Computed values

SrPd6Si4 (space group P-6m2) by DFT-r2SCAN → real part ε_1 of the complex permittivity for 633 nm light -3.6, ε″(633 nm) 12
Zn3Ga8 (space group Pm-3m) by DFT-r2SCAN → real part ε_1 of the complex permittivity for 633 nm light -36, ε″(633 nm) 25